[DFT-HSE06] ordered ZnSe0.25S0.75 [P-43m, cubic], K on the Zn site, an ordered alloy (remark: a lower state may be missing; a charge may not be stable; not checked against measurements): zero phonon line (electron capture at charge 0) = 2.56 eV, relaxation energy (electron capture at charge 0) = 0.38 eV, mean phonon energy (electron capture at charge 0) = 24 meV, classical barrier to nonradiative capture (electron capture at charge 0) = 3.09 eV, emission peak if radiative (electron capture at charge 0) = 2.18 eV, emission width at 300 K (electron capture at charge 0) = 0.34 eV
[r²SCAN with HSE06 band edges] MgZn7Se8 [F-43m], interstitial Pt, an ordered alloy (remark: a lower state may be missing): zero phonon line (electron capture at charge +1) = 1.78 eV, relaxation energy (electron capture at charge +1) = 0.21 eV, mean phonon energy (electron capture at charge +1) = 26 meV, lower bound on the Huang Rhys factor (electron capture at charge +1) = 8.1, classical barrier to nonradiative capture (electron capture at charge +1) = 2.89 eV, emission width at 300 K (electron capture at charge +1) = 0.26 eV
[r²SCAN with HSE06 band edges] InAl3P4 [P-43m, no. 215], substitutional cerium on the indium site (Ce(In)), atomically ordered alloy (remark: not checked against measurements): zero phonon line (electron capture at charge +1) = 1.80 eV, relaxation energy (electron capture at charge +1) = 0.18 eV, mean phonon energy (electron capture at charge +1) = 44 meV, lower bound on the Huang Rhys factor (electron capture at charge +1) = 4.1, classical barrier to nonradiative capture (electron capture at charge +1) = 3.59 eV, emission width at 300 K (electron capture at charge +1) = 0.25 eV
[r²SCAN with HSE06 band edges] Al7BN8 [Cm, no. 8], substitutional cerium on the boron site (Ce(B)), atomically ordered alloy (remark: not checked against measurements): zero phonon line (hole capture at charge 0) = 2.58 eV, relaxation energy (hole capture at charge 0) = 0.61 eV, mean phonon energy (hole capture at charge 0) = 81 meV, lower bound on the Huang Rhys factor (hole capture at charge 0) = 7.5, classical barrier to nonradiative capture (hole capture at charge 0) = 1.60 eV, emission width at 300 K (hole capture at charge 0) = 0.55 eV
[DFT-HSE06] InAlP2 [P-4m2, no. 115], substitutional lithium on the aluminum site (Li(Al)): zero phonon line (electron capture at charge -1) = 1.78 eV, relaxation energy (electron capture at charge -1) = 0.29 eV, mean phonon energy (electron capture at charge -1) = 34 meV, lower bound on the Huang Rhys factor (electron capture at charge -1) = 8.6, classical barrier to nonradiative capture (electron capture at charge -1) = 1.88 eV, emission peak if radiative (electron capture at charge -1) = 1.48 eV
[DFT-HSE06] InAl3As4 [P-43m, no. 215], substitutional copper on the indium site (Cu(In)), atomically ordered alloy (remark: this method missed its lab check on levels): zero phonon line (electron capture at charge -1) = 1.18 eV, relaxation energy (electron capture at charge -1) = 0.19 eV, mean phonon energy (electron capture at charge -1) = 29 meV, lower bound on the Huang Rhys factor (electron capture at charge -1) = 6.5, classical barrier to nonradiative capture (electron capture at charge -1) = 1.29 eV, emission peak if radiative (electron capture at charge -1) = 0.99 eV
[DFT-HSE06] CuAu-ordered GaAlAs2, substitutional potassium on the aluminum site (K(Al)), atomically ordered alloy: zero phonon line (electron capture at charge -1) = 0.86 eV, relaxation energy (electron capture at charge -1) = 0.37 eV, mean phonon energy (electron capture at charge -1) = 21 meV, lower bound on the Huang Rhys factor (electron capture at charge -1) = 17.7, classical barrier to nonradiative capture (electron capture at charge -1) = 0.16 eV, emission peak if radiative (electron capture at charge -1) = 0.49 eV
[DFT-HSE06] 1T-HfS2 [P-3m1], interstitial Fe (remark: a lower state may be missing; this method missed its lab check on levels): zero phonon line (hole capture at charge +1) = 1.47 eV, relaxation energy (hole capture at charge +1) = 0.33 eV, mean phonon energy (hole capture at charge +1) = 30 meV, lower bound on the Huang Rhys factor (hole capture at charge +1) = 11.1, classical barrier to nonradiative capture (hole capture at charge +1) = 0.98 eV, emission peak if radiative (hole capture at charge +1) = 1.14 eV
[DD-RSH-CAM] 2H-molybdenum ditelluride, substitutional beryllium on the molybdenum site (Be(Mo)) (remark: not converged with the cell's size): zero phonon line (electron capture at charge 0) = 0.70 eV, relaxation energy (electron capture at charge 0) = 0.05 eV, emission peak if radiative (electron capture at charge 0) = 0.65 eV, emission width at 300 K (electron capture at charge 0) = 0.12 eV
[DD-RSH-CAM] zinc-blende ZnS, interstitial cobalt atom (Co(i)) (remark: a lower state may be missing; this method missed its lab check on levels): zero phonon line (hole capture at charge +1) = 2.11 eV, relaxation energy (hole capture at charge +1) = 0.71 eV, emission peak if radiative (hole capture at charge +1) = 1.39 eV, emission width at 300 K (hole capture at charge +1) = 0.47 eV
[DD-RSH-CAM] rhombohedral perovskite LAO, substitutional niobium on the aluminum site (Nb(Al)): zero phonon line (hole capture at charge +1) = 4.56 eV, relaxation energy (hole capture at charge +1) = 1.09 eV, mean phonon energy (hole capture at charge +1) = 88 meV, lower bound on the Huang Rhys factor (hole capture at charge +1) = 12.4, classical barrier to nonradiative capture (hole capture at charge +1) = 2.75 eV, emission peak if radiative (hole capture at charge +1) = 3.47 eV
[DFT-HSE06] tetragonal PbTiO3 [P4mm], vanadium (V, which isn't a vacancy) on Ti's site (remark: this method missed its lab check on levels): zero phonon line (electron capture at charge +1) = 2.07 eV, relaxation energy (electron capture at charge +1) = 0.92 eV, mean phonon energy (electron capture at charge +1) = 84 meV, lower bound on the Huang Rhys factor (electron capture at charge +1) = 10.9, classical barrier to nonradiative capture (electron capture at charge +1) = 0.36 eV, emission peak if radiative (electron capture at charge +1) = 1.15 eV
[r²SCAN with HSE06 band edges] zinc-blende ZnSe [F-43m, no. 216], substitutional niobium on the zinc site (Nb(Zn)): zero phonon line (electron capture at charge +2) = 1.94 eV, relaxation energy (electron capture at charge +2) = 0.30 eV, mean phonon energy (electron capture at charge +2) = 25 meV, lower bound on the Huang Rhys factor (electron capture at charge +2) = 12.4, classical barrier to nonradiative capture (electron capture at charge +2) = 2.18 eV, emission width at 300 K (electron capture at charge +2) = 0.31 eV
[DD-RSH-CAM] SnZn₂O₄ [P4₁22, no. 91], substitutional K on the Zn site, Wyckoff 4c, CN = 4 (O), d_avg = 1.99 Å (remark: a lower state may be missing; a charge may not be stable; this method missed its lab check on levels): zero phonon line (electron capture at charge 0) = 2.93 eV, relaxation energy (electron capture at charge 0) = 1.16 eV, mean phonon energy (electron capture at charge 0) = 57 meV, lower bound on the Huang Rhys factor (electron capture at charge 0) = 20.4, classical barrier to nonradiative capture (electron capture at charge 0) = 0.67 eV, emission peak if radiative (electron capture at charge 0) = 1.77 eV
[DFT-HSE06] MgZnO2 [Pmc21], interstitial Ru, an ordered alloy (remark: a lower state may be missing; this method missed its lab check on levels): zero phonon line (electron capture at charge +3) = 2.76 eV, relaxation energy (electron capture at charge +3) = 1.04 eV, emission peak if radiative (electron capture at charge +3) = 1.72 eV, emission width at 300 K (electron capture at charge +3) = 0.63 eV
[DFT-HSE06] rhombohedral LN [R3c, no. 161], substitutional vanadium on the lithium site (remark: this method missed its lab check on levels): zero phonon line (hole capture at charge +2) = 2.66 eV, relaxation energy (hole capture at charge +2) = 1.20 eV, mean phonon energy (hole capture at charge +2) = 71 meV, lower bound on the Huang Rhys factor (hole capture at charge +2) = 17.0, classical barrier to nonradiative capture (hole capture at charge +2) = 0.44 eV, emission peak if radiative (hole capture at charge +2) = 1.46 eV
[DD-RSH-CAM] GaAlSb2 [P-4m2, no. 115], interstitial titanium atom (Ti(i)), atomically ordered alloy (remark: a lower state may be missing; this method missed its lab check on levels): zero phonon line (electron capture at charge +2) = 0.75 eV, relaxation energy (electron capture at charge +2) = 0.07 eV, emission peak if radiative (electron capture at charge +2) = 0.68 eV, emission width at 300 K (electron capture at charge +2) = 0.14 eV
[DFT-HSE06] InAl7N8 [Cm, no. 8], substitutional rhenium on the indium site (Re(In)), atomically ordered alloy: zero phonon line (hole capture at charge +1) = 2.33 eV, relaxation energy (hole capture at charge +1) = 0.65 eV, mean phonon energy (hole capture at charge +1) = 74 meV, lower bound on the Huang Rhys factor (hole capture at charge +1) = 8.8, classical barrier to nonradiative capture (hole capture at charge +1) = 1.10 eV, emission peak if radiative (hole capture at charge +1) = 1.69 eV